DFT results

Within ωB97X-D3(BJ), gaseous SiH(NEt2)2 (name: bis(diethylamido)hydridosilicon) is found to have a lowest Hirshfeld spin population on one diethylamido ligand of 0.10 and a highest Hirshfeld spin population on one diethylamido ligand of 0.16.